## HgZnS2 (space group P3m1), -3.6% biaxial strain in the (0001) plane
PBE+U results
volume: 22.4 Å³/atom

## Au2Cs2I3Cl3 (space group Fmm2, no. 42), -2.4% strain applied along the [001] axis
GGA-PBE results
volume: 39.4 Å³/atom